Simulation summary

Pd2Au4In5Sn3 (space group P1)
functional: r²SCAN
N(E) within ~0.4 eV of E_F: 0.342 states/eV per atom

Mg2Pd2Ag9Au3 (space group Amm2)
functional: GGA-PBEsol
atomic volume: 16.4 Å3/atom

Cu4O3 (space group I41/amd), Cl substituting for O (site 1 of 2), 1 in 12
functional: SevenNet-0 (machine-learned potential)
energy of substitution: 1.78 eV

Bi2S2Te (space group R3m, no. 160)
functional: PET-OMAD-S+D3(BJ) (machine-learned potential)
formation energy: -0.42 eV per atom